First-principles data

Crystal & Case & Theory & Remark & Result \\
\hline
bare GaAs(111)B surface in its (2×2) phase & neutral Se atom on As's site, cell cross-section 1.66 nm² parallel to the surface & HSE06-D3(BJ)//r²SCAN+rVV10 & r2SCAN+rVV10 missed its lab check & segregation energy from the fifth atomic layer to a threefold top-layer site (negative if favourable) -0.58 eV \\
H-covered GaN(000-1) surface & neutral S atom on N's site, H on 3 of every 4 surface atoms, 1.05 nm² slab cell & r²SCAN+rVV10 & this method missed its lab check; its electronic state is in doubt; the polar slab has an unscreened field & segregation energy from the fifth atomic layer to a threefold top-layer site (negative if favourable) -1.69 eV; segregation energy from the fifth to the third atomic layer (negative if favorable) -0.17 eV \\